First-principles data

YGe2 (I4/mmm, No. 139) / HSE03 / calculated VBM–CBM gap: 0.00 eV; vs lab value: YGe2 (Cc (tetragonal), I41/amd): band gap 0 eV (a metal, no gap)
MgCdTe2 (P-4m2), +1.2% biaxial strain in the (001) plane / evGW0@r²SCAN / calculated VBM–CBM gap: 2.73 eV
ordered CaTe0.2Se0.8 (Immm, No. 71), at 1 GPa / HSE / calculated VBM–CBM gap: 2.56 eV
TiZr2Se3S3 (P1, No. 1), on the lattice of HfZr2Se3S3 / HISS / calculated VBM–CBM gap: 1.47 eV